Relaxed structures from a DFT study of a Si vacancy near the interface of SiO2 on Si0.75Ge0.25(001) strained to Si

They can include metastable forms and reference structures, such as a clean host or a free molecule. Learned potentials proposed many of the starting structures, and made any amorphous part.

A periodic cell (Ge40H12O138Si225), relaxed in HSE06:
415
Lattice="10.8886 10.8886 0 -10.8886 10.8886 0 0.5327 0.1803 30.2467" pbc="T T T"
O -8.067 8.185 0.189
O 2.824 8.188 0.194
O -2.564 2.7 0.291
O -2.56 13.589 0.294
Si 1.668 7.093 0.638
Si -6.469 15.012 0.644
Si 1.668 17.976 0.628
Si -6.948 9.307 0.662
Si 3.949 9.308 0.658
Si -9.599 12.152 0.728
Si 1.298 12.152 0.727
Si 4.43 15.006 0.655
Si -3.42 7.369 0.809
Si -1.725 9.105 0.79
Si -3.636 12.444 0.797
Si 7.251 12.439 0.79
Si -3.417 18.256 0.8
Si -1.727 19.993 0.773
Si -1.448 3.766 0.874
Si -1.44 14.657 0.869
Si 2.835 5.413 1.881
Si 2.836 16.301 1.874
Si -2.566 5.508 2.015
Si -5.301 8.194 1.973
Si 0.106 8.196 2.019
Si 5.595 8.193 1.971
Si -8.069 10.908 2.002
Si 2.832 10.912 2.002
Si -2.558 16.401 2.008
Si 0.103 19.082 1.996
Si -2.591 10.846 2.135
Si 8.301 10.84 2.123
Si 5.684 13.642 2.082
Si -5.209 13.652 2.075
Si 0.058 2.591 2.198
Si 0.062 13.482 2.195
Si 1.514 4.052 3.334
Si -6.68 6.774 3.289
Si 4.216 6.777 3.29
Si -6.68 12.284 3.343
Si 1.517 14.948 3.333
Si -3.893 4.133 3.433
Si -1.184 6.785 3.415
Si -9.415 9.538 3.376
Si -4.032 9.539 3.435
Si 6.865 9.54 3.432
Si 1.483 9.558 3.388
Si 4.214 12.286 3.354
Si -3.888 15.031 3.424
Si -1.181 17.689 3.405
Si -1.269 12.174 3.546
Si 9.619 12.16 3.543
Si -8.017 8.161 4.691
Si -2.585 8.18 4.737
Si 2.878 8.164 4.689
Si -8.016 13.631 4.74
Si 2.881 13.648 4.744
Si -2.583 19.067 4.742
Si -2.578 2.735 4.813
Ge 0.143 5.37 4.789
Ge -5.385 10.904 4.809
Ge 5.517 10.901 4.809
Si -2.57 13.647 4.811
Ge -5.341 16.338 4.774
Ge 0.156 16.292 4.78
Ge 5.536 16.335 4.773
Ge 0.14 10.851 4.88
Ge 0.124 21.698 4.867
Ge 1.529 6.813 6.14
Si -1.215 4.005 6.224
Ge -3.935 6.828 6.172
Si -6.736 9.492 6.17
Si -1.263 9.481 6.197
Si 4.16 9.502 6.165
Ge -9.371 12.262 6.187
Ge -3.957 12.289 6.187
Ge 1.515 12.332 6.217
Ge 6.935 12.276 6.213
Si -6.696 14.962 6.163
Si -1.218 14.96 6.209
Si 4.191 14.97 6.186
Ge -3.934 17.729 6.187
Ge 1.537 17.713 6.167
Si -1.272 20.354 6.222
Si -2.568 5.405 7.533
Si 2.849 5.417 7.545
Si 0.115 8.145 7.535
Si -2.567 10.896 7.548
Si 2.842 10.876 7.55
Si 0.108 2.642 7.638
Si -5.33 8.2 7.552
Si 5.534 8.187 7.563
Si -8.056 10.849 7.576
Si 8.29 10.85 7.591
Si -5.341 13.641 7.551
Si 5.548 13.64 7.566
Si -2.563 16.324 7.567
Si 2.882 16.345 7.586
Si 0.116 19.035 7.571
Si 0.14 13.703 7.651
Si 1.504 4.032 8.906
Si -1.227 6.776 8.882
Si 4.16 6.818 8.901
Si -3.929 9.537 8.889
Si 1.47 9.509 8.885
Si 6.896 9.531 8.943
Si -6.696 12.26 8.869
Si -1.24 12.283 8.927
Si 4.158 12.292 8.88
Si 6.978 14.938 8.903
Si -3.943 14.966 8.898
Si -1.239 17.706 8.948
Si 4.234 17.713 8.935
Si 9.637 12.129 9.036
Si 1.508 15.096 9.035
Si 1.475 20.369 8.95
Si -2.568 8.154 10.22
Ge -5.284 10.954 10.244
Ge 0.114 5.384 10.278
Ge 5.497 5.391 10.255
Si 8.242 8.125 10.285
Si -7.97 8.223 10.31
Si 2.815 8.185 10.28
Ge 0.113 10.867 10.294
Ge 5.482 10.919 10.279
Si -8.042 13.562 10.271
Si 8.296 13.587 10.319
Si -2.554 13.681 10.294
Si 2.874 13.659 10.297
Ge 5.621 16.315 10.286
Ge 0.167 16.548 10.506
Ge 0.048 21.516 10.5
Si -1.273 9.468 11.643
Si -6.622 9.6 11.636
Si -1.226 4.026 11.7
Ge -3.874 6.818 11.693
Ge 1.494 6.777 11.694
Ge 6.857 6.779 11.664
Si 4.114 9.567 11.672
Ge -9.366 12.165 11.682
Ge -3.949 12.34 11.702
Ge 1.521 12.274 11.683
Ge 6.853 12.289 11.715
Si -6.716 14.908 11.674
Si -1.223 15.025 11.709
Si 4.238 14.982 11.681
Ge 1.606 18.068 12.035
Si -1.387 20.037 11.967
Si 0.146 2.654 13.025
Si 0.043 8.102 13.038
Si -5.291 8.234 12.978
Si 5.482 8.222 12.981
Si -2.638 10.826 12.973
Si 8.145 10.757 12.997
Si 0.143 13.645 13.029
Si -2.536 5.401 13.089
Si 2.888 5.387 13.063
Si -7.989 10.83 13.096
Si 2.831 10.904 13.138
Si -5.361 13.666 13.133
Si -2.617 16.345 13.051
Si 2.98 16.372 13.08
Si 5.509 13.678 13.182
Si 1.486 20.004 13.973
Si -1.363 17.994 14.149
Si 9.601 12.086 14.186
Si -1.272 12.198 14.224
Si 1.412 9.441 14.344
Si 1.554 15.011 14.345
Si 1.543 3.992 14.389
Si -6.526 6.873 14.387
Si 4.218 6.86 14.36
Si -3.974 9.521 14.406
Si 6.741 9.545 14.433
Si -1.24 6.76 14.506
Si -6.687 12.262 14.514
Si -3.942 15.028 14.481
Si 6.996 14.997 14.49
Si 4.121 12.329 14.564
Si 0 21.402 15.364
Ge 0.169 16.529 15.531
Si 0.003 10.795 15.59
Si 8.379 13.464 15.629
Si 2.859 19.059 15.629
Si 2.775 8.12 15.714
Si 8.138 8.197 15.723
Si -2.52 13.561 15.651
Ge 0.189 5.329 15.81
Ge 5.714 5.71 15.829
Si -2.612 8.2 15.794
Si 3.022 2.89 15.899
Ge -5.055 5.729 15.862
Ge -5.271 10.914 15.874
Ge 5.487 10.928 15.931
Si 2.971 13.912 15.919
O -9.831 11.483 16.182
O 1.002 11.863 16.323
Si -0.828 14.705 16.768
Si -0.782 3.461 16.909
Si -6.913 9.631 17.047
Si 9.366 9.677 16.962
Si 4.202 15.503 17.045
Si 1.806 17.496 17.006
Si 4.174 4.535 17.067
Si 1.789 6.508 17.111
Si 3.908 9.578 17.123
Si -1.468 9.75 17.063
Si 7.288 12.027 17.095
Si -3.563 12.059 17.124
Si 0.802 1.767 17.292
O 2.301 2.391 17.329
Si 0.731 13.05 17.395
O 2.259 13.607 17.423
Ge 6.902 7.126 17.479
Ge -3.938 7.191 17.517
O 8.406 10.899 17.526
O 2.985 5.521 17.639
O -2.513 10.899 17.619
O 2.993 16.502 17.553
H 2.947 10.462 17.839
H -7.832 10.557 17.756
H -1.283 15.154 18.093
H -1.19 3.777 18.296
O -5.872 14.826 18.324
O 5.005 14.859 18.311
O 1.063 18.073 18.332
O -0.936 19.803 18.289
O 1.099 7.18 18.42
O -0.884 8.944 18.366
O -4.068 12.894 18.426
O 6.818 12.903 18.391
Si 5.338 8.547 18.608
Si -5.566 8.572 18.599
O 0.305 1.096 18.681
O 0.152 12.343 18.73
O -3.341 4.468 19.099
Si -0.26 7.658 19.136
Si -4.567 14.277 19.093
Si 6.317 14.29 19.058
O -3.343 15.346 19.147
Si -0.272 18.558 19.087
O -1.291 6.396 19.167
O -1.318 17.314 19.201
Si -2.868 6.01 19.369
O 5.945 9.845 19.431
O -4.993 9.872 19.443
Si -2.889 16.899 19.378
O 4.793 7.519 19.773
O -6.152 7.551 19.75
Si 0.057 1.232 20.272
Si -0.035 12.213 20.325
O 0.179 19.076 20.548
O 0.134 8.158 20.62
O -5.046 13.981 20.589
O 5.844 13.997 20.558
O 0.712 2.624 20.74
O 9.367 12.09 20.694
O 0.632 10.813 20.823
O -1.607 12.153 20.752
Si -5.282 10.428 20.94
Si 5.661 10.416 20.925
O -10.157 10.803 20.944
O 0.66 13.514 20.943
O -3.118 6.29 20.961
O -6.285 11.69 21.004
O 4.663 11.68 20.981
O -3.167 17.2 20.961
O 3.26 3.018 21.221
O 3.259 13.857 21.217
Si -6.32 7.682 21.361
Si 4.586 7.681 21.376
Si -6.19 13.243 21.447
Si 4.721 13.236 21.427
Si 0.008 9.489 21.527
O 7.066 10.913 21.519
Si 0.065 20.341 21.543
O 1.576 5 21.586
O -3.888 10.929 21.555
Si 1.759 3.376 21.708
O 3.057 7.285 21.706
O 1.607 15.854 21.672
O 3.056 18.149 21.732
O -5.972 9.215 21.769
O 4.96 9.213 21.763
O 9.374 9.722 21.791
O -1.571 9.753 21.783
Si -2.334 11.177 21.832
Si 8.622 11.153 21.8
Si 1.8 14.236 21.812
O -5.332 6.709 22.176
O 5.534 6.701 22.233
Si -3.85 6.117 22.401
Si -3.865 17.002 22.415
Si 2.303 6.108 22.518
Si 2.347 16.97 22.576
O -3.914 4.566 22.871
O 0.745 9.246 22.936
O -3.92 15.446 22.876
O 0.785 20.034 22.943
O -5.695 13.42 22.977
O 5.218 13.421 22.956
O 1.433 2.832 23.192
O 3.411 5.276 23.349
O -2.186 11.823 23.296
O 8.751 11.822 23.257
O 1.581 13.693 23.312
O 3.492 16.155 23.374
O 1.29 6.767 23.58
O -3.141 6.961 23.588
O -3.133 17.841 23.591
O 1.352 17.601 23.673
Si -4.713 14.39 23.823
Si 6.201 14.38 23.813
H 1.852 3.23 23.958
Si 0.652 8.149 24.118
H 2.012 14.12 24.057
Si 0.676 18.983 24.158
O -0.871 7.845 24.489
O -0.851 18.677 24.506
O 7.214 13.434 24.634
Si -2.823 12.103 24.743
Si 8.103 12.087 24.704
O -3.713 13.451 24.671
Si 3.883 5.132 24.874
Si -2.285 7.254 24.931
O -5.599 15.242 24.875
O 5.331 15.204 24.901
Si 3.931 15.995 24.907
Si -2.282 18.122 24.938
O -3.724 10.819 25.191
O 7.201 10.803 25.153
O 1.4 8.707 25.418
O 4.047 6.582 25.549
O 1.392 19.588 25.452
O 2.71 4.239 25.553
O 2.743 15.101 25.564
O 4.082 17.441 25.59
O -2.101 5.86 25.749
O 9.329 12.347 25.725
O -1.587 12.358 25.751
O -2.123 16.726 25.758
O -2.956 8.376 25.897
O 7.948 8.37 25.896
O -5.465 8.834 25.997
O 5.437 8.835 25.966
H 2.837 10.654 26.139
Si -4.021 9.564 26.18
Si 6.882 9.563 26.157
H -8.028 10.63 26.154
O 0.761 2.692 26.403
O 0.755 13.581 26.413
Si 4.527 7.668 26.648
Si 2.135 9.467 26.64
Si -6.356 7.657 26.684
Si -8.745 9.457 26.663
Si -0.738 2.244 26.863
Si 2.03 3.58 26.858
Si -0.743 13.134 26.881
Si 2.029 14.463 26.865
O -1.529 3.627 27.202
Si -1.901 5.211 27.22
O -1.53 14.516 27.231
Si -1.91 16.097 27.234
O -7.675 8.383 27.281
O 3.22 8.407 27.256
O -7.759 13.53 27.571
O 3.119 13.529 27.599
O 1.046 9.941 27.746
O -3.972 10.187 27.683
O 6.914 10.199 27.655
O -5.575 15.041 27.662
O 5.304 15.047 27.674
O -5.511 6.84 27.809
O 5.368 6.834 27.766
O 1.614 15.675 27.837
O 1.061 20.84 27.763
O 1.619 4.774 27.855
O -3.284 5.394 28.028
O -0.698 6.032 27.956
O -5.522 12.342 28.013
O 5.361 12.343 28.011
O -3.29 16.288 28.045
O -0.706 16.928 27.958
O -0.558 12.07 28.097
O 10.327 12.074 28.086
Si -6.315 13.725 28.264
Si 4.57 13.725 28.275
Si -4.869 16.348 28.332
Si 6.031 16.344 28.346
Si 6.153 11.127 28.742
Si 0.579 5.531 28.825
Si 0.135 10.77 28.794
Si 11.015 10.777 28.793
Si -4.737 11.127 28.755
Si 0.576 16.423 28.816
O 9.925 9.762 29.444
O -0.95 9.76 29.462
O 1.39 17.611 29.547
O 1.387 6.723 29.559
H -3.157 7.304 29.621
O -5.784 10.203 29.576
O 5.115 10.194 29.567
H -3.163 18.191 29.615
O -3.671 11.827 29.738
O 7.219 11.827 29.727
O -6.48 14.043 29.844
O 0.012 4.468 29.888
O 4.419 14.035 29.857
O 0.018 15.354 29.879
O -5.113 16.263 29.94
H 2.394 2.405 30.033
H 2.397 13.305 30.041
O 5.807 16.244 29.955
O -9.91 11.259 30.072
O 1.009 11.252 30.06

A periodic cell (Ge40H12O138Si225, charge -1, net moment 1 μB), relaxed in HSE06:
415
Lattice="10.8886 10.8886 0 -10.8886 10.8886 0 0.5327 0.1803 30.2467" pbc="T T T"
O -8.068 8.197 0.183
O 2.821 8.202 0.183
O -2.565 2.714 0.288
O -2.559 13.602 0.283
Si 1.665 7.108 0.629
Si -6.469 15.023 0.647
Si 1.666 17.988 0.623
Si -6.949 9.318 0.66
Si 3.946 9.322 0.654
Si -9.601 12.165 0.727
Si 1.294 12.168 0.724
Si 4.421 15.016 0.654
Si -3.422 7.385 0.802
Si -1.727 9.12 0.779
Si -3.635 12.458 0.791
Si 7.25 12.452 0.787
Si -3.421 18.269 0.799
Si -1.73 20.003 0.774
Si -1.45 3.782 0.873
Si -1.442 14.67 0.865
Si 2.834 5.429 1.874
Si 2.832 16.313 1.873
Si -2.567 5.527 2.011
Si -5.3 8.208 1.972
Si 0.104 8.218 2.006
Si 5.592 8.209 1.968
Si -8.066 10.922 1.998
Si 2.829 10.928 1.995
Si -2.558 16.414 2.005
Si 0.102 19.094 1.993
Si -2.588 10.86 2.127
Si 8.299 10.854 2.12
Si -5.205 13.665 2.073
Si 5.681 13.658 2.076
Si 0.058 2.609 2.195
Si 0.061 13.498 2.193
Si 1.515 4.072 3.33
Si -6.681 6.788 3.287
Si 4.214 6.792 3.287
Si -6.676 12.3 3.339
Si 4.209 12.302 3.348
Si 1.513 14.964 3.334
Si -3.897 4.152 3.427
Si -1.184 6.813 3.404
Si -9.415 9.553 3.371
Si -4.028 9.558 3.43
Si 1.478 9.575 3.381
Si 6.862 9.556 3.43
Si -3.887 15.045 3.423
Si -1.182 17.702 3.403
Si -1.269 12.188 3.543
Si 9.618 12.177 3.539
Si -8.015 8.177 4.687
Si -2.584 8.199 4.736
Si 2.873 8.182 4.681
Si -8.009 13.652 4.733
Si 2.877 13.664 4.743
Si -2.584 19.084 4.738
Si -2.58 2.758 4.803
Ge 0.149 5.407 4.775
Ge -5.376 10.923 4.804
Ge 5.512 10.921 4.802
Si -2.568 13.662 4.811
Ge 0.156 16.309 4.78
Ge 5.533 16.35 4.773
Ge -5.339 16.355 4.771
Ge 0.139 10.867 4.879
Ge 0.127 21.716 4.861
Ge 1.54 6.831 6.145
Si -1.217 4.052 6.196
Ge -3.94 6.85 6.17
Si -6.728 9.513 6.159
Si -1.261 9.497 6.2
Si 4.154 9.519 6.155
Ge -9.365 12.285 6.175
Ge -3.951 12.307 6.192
Ge 1.512 12.348 6.219
Ge 6.929 12.3 6.2
Si -6.687 14.978 6.164
Si -1.217 14.976 6.21
Si 4.185 14.987 6.187
Ge -3.933 17.745 6.185
Ge 1.537 17.732 6.164
Si -1.272 20.374 6.215
Si -2.576 5.426 7.531
Si 0.118 8.16 7.538
Si 2.842 10.891 7.549
Si 0.116 2.706 7.589
Si 2.871 5.44 7.554
Si -5.336 8.217 7.552
Si 5.534 8.213 7.55
Si -8.042 10.872 7.559
Si -2.564 10.911 7.556
Si 8.287 10.881 7.572
Si -5.33 13.662 7.559
Si 5.543 13.657 7.565
Si -2.557 16.343 7.568
Si 2.873 16.359 7.588
Si 0.119 19.057 7.567
Si 0.139 13.719 7.656
Si 1.519 4.052 8.898
Si -1.229 6.79 8.882
Si 4.194 6.835 8.915
Si 1.478 9.52 8.891
Si 6.899 9.548 8.922
Si -3.933 9.55 8.892
Si -6.687 12.277 8.869
Si -1.237 12.298 8.938
Si 4.157 12.305 8.884
Si -3.928 14.985 8.909
Si 6.961 14.965 8.906
Si -1.24 17.732 8.946
Si 4.215 17.739 8.936
Si 1.481 20.409 8.925
Si 9.639 12.22 8.958
Si 1.496 15.116 9.045
Si -2.576 8.162 10.223
Ge 0.119 5.393 10.269
Si 2.833 8.196 10.283
Si 8.278 8.197 10.27
Ge 0.116 10.875 10.301
Ge 5.492 10.933 10.273
Ge -5.291 10.959 10.254
Si -8.015 13.596 10.274
Si 8.287 13.61 10.303
Si -2.547 13.695 10.313
Si 2.865 13.669 10.298
Ge -5.328 16.326 10.289
Ge 5.591 16.333 10.291
Si 2.887 19.127 10.312
Ge 0.048 21.652 10.375
Ge 0.151 16.566 10.517
Si -1.275 9.471 11.646
Si -6.641 9.602 11.636
Si -1.224 4.034 11.689
Ge -3.887 6.824 11.695
Ge 1.507 6.778 11.684
Ge 6.955 6.819 11.697
Si 4.141 9.57 11.677
Ge -9.351 12.19 11.659
Ge -3.946 12.343 11.709
Ge 1.527 12.276 11.695
Ge 6.859 12.302 11.717
Si -6.675 14.933 11.675
Si -1.219 15.036 11.74
Si 4.208 14.997 11.696
Si -1.263 20.188 11.812
Ge 1.565 18.089 12.048
Si 8.189 10.758 12.935
Si 0.153 2.662 13.011
Si 0.046 8.093 13.023
Si -5.313 8.233 12.982
Si 5.519 8.225 12.984
Si -2.639 10.825 12.984
Si 0.15 13.643 13.049
Si -2.54 5.402 13.08
Si 2.906 5.395 13.058
Si -8.037 10.797 13.094
Si 2.845 10.9 13.14
Si -2.555 16.368 13.132
Si 2.934 16.375 13.097
Si -5.357 13.659 13.15
Si 5.503 13.688 13.167
Si 1.388 19.955 13.948
Si 9.604 12.091 14.164
Si -1.266 12.191 14.241
Si 1.418 9.423 14.329
Si 1.551 3.997 14.374
Si 4.241 6.862 14.356
Si -3.987 9.515 14.408
Si 6.834 9.512 14.414
Si 1.549 14.988 14.4
Si 4.332 17.758 14.389
Si -1.227 17.88 14.352
Si -1.241 6.758 14.495
Si -6.712 12.239 14.495
Si -3.922 15.02 14.491
Si 6.992 14.994 14.48
Si 4.155 12.313 14.562
Si -0.028 21.384 15.345
Si 0.009 10.762 15.584
Si 8.381 13.459 15.613
Si 2.785 19.015 15.62
Si 2.788 8.115 15.706
Si -2.523 13.532 15.682
Ge 0.141 16.378 15.716
Ge 0.194 5.328 15.796
Ge -5.068 5.719 15.848
Ge 5.719 5.699 15.835
Si 8.164 8.126 15.767
Si -2.618 8.191 15.79
Si 3.018 2.877 15.884
Ge -5.308 10.89 15.875
Ge 5.543 10.895 15.894
Si 2.995 13.874 15.932
O -9.851 11.455 16.177
O 1.055 11.782 16.32
Si -0.78 3.456 16.89
Si -0.819 14.553 16.91
Si -6.959 9.585 17.027
Si 9.365 9.648 16.965
Si 4.167 4.522 17.054
Si 1.792 6.505 17.101
Si 3.928 9.59 17.094
Si -1.475 9.736 17.065
Si -3.591 12.03 17.124
Si 7.31 12.011 17.086
Si 4.216 15.481 17.055
Si 1.803 17.433 17.058
Si 0.793 1.749 17.274
O 2.292 2.372 17.31
Si 0.783 12.936 17.425
O 2.295 13.537 17.435
Ge 6.865 7.133 17.506
Ge -3.945 7.172 17.507
O 8.423 10.887 17.533
O 2.976 5.505 17.633
O -2.528 10.878 17.621
O 3.031 16.484 17.604
H -7.852 10.515 17.765
H 2.98 10.504 17.786
H -1.179 3.777 18.278
O -5.889 14.804 18.317
O 5.034 14.842 18.316
H -1.262 14.927 18.265
O -0.894 19.806 18.298
O 1.099 7.176 18.413
O -0.89 8.937 18.376
O -4.08 12.876 18.431
O 6.844 12.885 18.388
O 1.092 18.054 18.389
Si -5.586 8.548 18.574
Si 5.3 8.543 18.618
O 0.302 1.099 18.678
O 0.273 12.179 18.764
O -3.321 4.452 19.119
Si -0.256 7.65 19.135
Si -4.579 14.266 19.083
Si 6.342 14.267 19.059
O -3.361 15.342 19.14
Si -0.269 18.541 19.094
O -1.288 6.389 19.172
O -1.329 17.303 19.174
Si -2.866 6.002 19.365
O -5.017 9.856 19.415
Si -2.904 16.897 19.368
O 5.922 9.828 19.455
O -6.155 7.531 19.741
O 4.706 7.538 19.781
Si 0.047 1.214 20.264
Si 0.018 12.151 20.349
O 0.146 8.139 20.624
O -5.054 13.98 20.586
O 5.864 13.961 20.559
O 0.144 19.044 20.577
O -1.564 12.097 20.737
O 9.356 12.072 20.687
O 0.701 2.598 20.76
Si -5.273 10.407 20.917
Si 5.646 10.4 20.946
O -10.173 10.779 20.933
O 0.681 10.78 20.923
O 0.677 13.49 20.931
O -3.12 6.296 20.957
O -6.265 11.674 21.007
O 4.649 11.665 21.01
O -3.156 17.189 20.964
O -7.634 13.873 21.229
O 3.274 13.864 21.211
Si -6.322 7.669 21.347
Si 4.553 7.676 21.387
Si -6.185 13.229 21.446
Si 4.728 13.226 21.429
O -3.862 10.889 21.514
O 7.054 10.9 21.536
Si 0.049 20.325 21.549
O 1.579 4.971 21.602
Si 0.028 9.444 21.566
Si 1.757 3.346 21.719
O 1.602 15.844 21.666
O 3.052 18.144 21.725
O 3.031 7.28 21.756
O -5.961 9.198 21.757
O 4.949 9.199 21.794
O -1.551 9.717 21.818
O 9.363 9.718 21.816
Si -2.315 11.141 21.819
Si 8.611 11.147 21.802
Si 1.809 14.226 21.8
O -5.342 6.691 22.17
O 5.518 6.676 22.202
Si -3.855 6.113 22.391
Si -3.876 16.995 22.403
Si 2.298 6.075 22.543
Si 2.343 16.963 22.566
O -3.908 4.561 22.863
O -3.921 15.441 22.873
O 0.782 20.032 22.949
O 0.759 9.173 22.972
O -5.689 13.409 22.978
O 5.218 13.422 22.961
O 1.438 2.807 23.207
O -2.194 11.816 23.273
O 8.745 11.835 23.252
O 1.591 13.683 23.302
O 3.425 5.249 23.355
O 3.489 16.15 23.365
O 1.281 6.697 23.627
O -3.159 6.958 23.588
O -3.177 17.841 23.597
O 1.354 17.594 23.669
Si -4.708 14.382 23.82
Si 6.203 14.384 23.81
H 1.865 3.208 23.967
H 2.021 14.113 24.045
Si 0.648 8.085 24.154
Si 0.662 18.969 24.151
O -0.882 7.804 24.509
O -0.869 18.649 24.466
O 7.214 13.442 24.64
Si -2.814 12.097 24.726
Si 8.104 12.095 24.701
O -3.703 13.446 24.665
Si 3.896 5.12 24.881
Si -2.308 7.237 24.936
O -5.588 15.227 24.883
O 5.336 15.217 24.895
Si 3.934 16.003 24.897
Si -2.3 18.119 24.927
O -3.712 10.814 25.183
O 7.202 10.81 25.151
O 4.059 6.576 25.547
O 1.384 8.64 25.462
O 1.349 19.562 25.469
O 2.72 4.234 25.563
O 2.75 15.109 25.562
O 4.084 17.453 25.573
O -1.57 12.357 25.725
O 9.331 12.351 25.722
O -2.14 5.84 25.753
O -2.14 16.727 25.754
O -2.967 8.368 25.9
O 7.958 8.38 25.889
O -5.471 8.848 25.992
O 5.445 8.834 25.957
H -8.053 10.612 26.111
H 2.821 10.62 26.096
Si -4.021 9.567 26.177
Si 6.887 9.569 26.152
O 0.757 2.701 26.408
O 0.762 13.588 26.4
Si 4.542 7.665 26.644
Si 2.136 9.444 26.643
Si -6.358 7.664 26.672
Si -8.762 9.448 26.653
Si -0.741 2.246 26.865
Si 2.028 3.584 26.866
Si -0.736 13.134 26.861
Si 2.033 14.47 26.86
O -1.538 3.624 27.209
Si -1.913 5.206 27.225
O -1.527 14.513 27.211
Si -1.91 16.093 27.226
O -7.681 8.384 27.268
O 3.239 8.405 27.261
O -7.765 13.532 27.583
O 3.12 13.532 27.593
O -3.972 10.195 27.677
O 6.913 10.204 27.651
O -5.58 15.045 27.663
O 5.3 15.056 27.669
O -5.509 6.847 27.794
O 5.389 6.836 27.759
O 1.066 9.944 27.755
O 1.617 15.679 27.832
O 1.067 20.851 27.766
O 1.619 4.785 27.854
O -0.702 6.035 27.941
O -0.703 16.927 27.942
O -3.287 5.393 28.047
O -5.526 12.347 28.011
O 5.364 12.353 28.003
O -3.283 16.273 28.05
O -0.552 12.069 28.075
O 10.326 12.076 28.084
Si -6.318 13.73 28.269
Si 4.57 13.732 28.271
Si -4.863 16.347 28.333
Si 6.024 16.352 28.346
Si 6.155 11.136 28.738
Si 0.574 5.544 28.819
Si 0.139 10.777 28.788
Si 11.016 10.782 28.796
Si -4.737 11.135 28.752
Si 0.578 16.431 28.809
O -0.952 9.769 29.447
O 9.925 9.765 29.441
O 1.381 6.739 29.549
O 1.389 17.622 29.538
H -3.164 7.321 29.615
O -5.781 10.209 29.571
O 5.115 10.207 29.562
H -3.166 18.204 29.612
O -3.669 11.84 29.73
O 7.222 11.84 29.718
O -6.478 14.048 29.848
O 0.006 4.483 29.882
O 4.417 14.043 29.852
O 0.016 15.364 29.872
O -5.112 16.27 29.938
H 2.387 2.413 30.023
H 2.389 13.318 30.031
O 5.788 16.261 29.951
O -9.916 11.269 30.076
O 0.999 11.27 30.057
